When Rb₂In₂TeS₃ (C2/c) (gap: G0W0, wavelength: 193, period: 100, width: 30, height: 150) is calculated with r²SCAN+rVV10 with the gap of G0W0@r²SCAN, with independent particles, the film's refractive index n at 193 nm is 2.38 and the film's extinction coefficient k at 193 nm is 1.16.
When Sn3WO6 (P21/m) (gap: HSE06, wavelength: 193, period: 100, width: 30, height: 150) is calculated with r²SCAN with the gap of HSE06, with independent particles, the film's refractive index n at 193 nm is 2.34 and the film's extinction coefficient k at 193 nm is 1.18.
We ran r²SCAN+U with the gap of HSE06, with independent particles on Ni4TaNb3Sb4O24 (P2) (gap: HSE06, wavelength: 193, period: 100, width: 30, height: 170) and found that its film's refractive index n at 193 nm is 2.20 and its film's extinction coefficient k at 193 nm is 1.15.
We ran r²SCAN+rVV10, with independent particles on Li₃Se₄ (C2) (gap: own, wavelength: 193, period: 100, width: 30, height: 150) and found that its film's refractive index n at 193 nm is 2.31 and its film's extinction coefficient k at 193 nm is 1.33.
We ran r²SCAN with the gap of HSE06, with independent particles on silver tantalate (R3̄c) (gap: HSE06, wavelength: 193, period: 100, width: 30, height: 150) and found that its film's refractive index n at 193 nm is 2.39 and its film's extinction coefficient k at 193 nm is 1.19.
When Y₂AsBr₂ (R3̄m) (gap: HSE06, wavelength: 193, period: 100, width: 30, height: 150) is calculated with r²SCAN, with independent particles, the film's refractive index n at 193 nm is 2.35 and the film's extinction coefficient k at 193 nm is 1.21.
We ran r²SCAN+rVV10 with the gap of HSE06, with independent particles on Na₃Se₄ (P1) (gap: HSE06, wavelength: 193, period: 100, width: 30, height: 200) and found that its film's refractive index n at 193 nm is 2.19 and its film's extinction coefficient k at 193 nm is 1.12.
We ran r²SCAN with the gap of HSE06, with independent particles on Mg19Zn8N18 (I4/mmm) (gap: HSE06, wavelength: 193, period: 100, width: 30, height: 180) and found that its film's refractive index n at 193 nm is 2.20 and its film's extinction coefficient k at 193 nm is 1.16.
We ran r²SCAN+U, with independent particles on Cu₂TaNbO₆ (C2/m) (gap: own, wavelength: 193, period: 100, width: 30, height: 150) and found that its film's refractive index n at 193 nm is 2.02 and its film's extinction coefficient k at 193 nm is 1.33.
We ran r²SCAN, with independent particles on CdZn₃Mn₄S₈ (P4̄) (gap: own, wavelength: 193, period: 100, width: 30, height: 150) and found that its film's refractive index n at 193 nm is 2.16 and its film's extinction coefficient k at 193 nm is 1.16.
When Gd8Sc8W7TeO48 (P1) (gap: HSE06, wavelength: 193, period: 100, width: 28, height: 150) is calculated with r²SCAN with the gap of HSE06, with independent particles, the film's refractive index n at 193 nm is 2.19 and the film's extinction coefficient k at 193 nm is 1.17.
We ran r²SCAN with the gap of G0W0@r²SCAN, with independent particles on Ba₂Re₆S₁₁ (R3̄c) (gap: G0W0, wavelength: 193, period: 100, width: 30, height: 150) and found that its film's refractive index n at 193 nm is 2.43 and its film's extinction coefficient k at 193 nm is 2.04.
When CsPt2S3 (R-3m) (gap: G0W0, wavelength: 193, period: 100, width: 30, height: 150) is calculated with r²SCAN with the gap of G0W0@r²SCAN, with independent particles, the film's refractive index n at 193 nm is 2.16 and the film's extinction coefficient k at 193 nm is 1.11.
When NaSrCaGeN₃ (C2/m) (gap: HSE06, wavelength: 193, period: 100, width: 30, height: 150) is calculated with r²SCAN with the gap of HSE06, with independent particles, the film's refractive index n at 193 nm is 2.22 and the film's extinction coefficient k at 193 nm is 1.16.
We ran r²SCAN, with independent particles on Mg₅ZrTa₂N₈ (P1̄) (gap: own, wavelength: 193, period: 100, width: 30, height: 150) and found that its film's refractive index n at 193 nm is 2.21 and its film's extinction coefficient k at 193 nm is 1.01.
We ran r²SCAN+U with the gap of HSE06, with independent particles on Cu2V2O7 (P21/c) (gap: HSE06, wavelength: 193, period: 100, width: 30, height: 150) and found that its film's refractive index n at 193 nm is 2.25 and its film's extinction coefficient k at 193 nm is 1.18.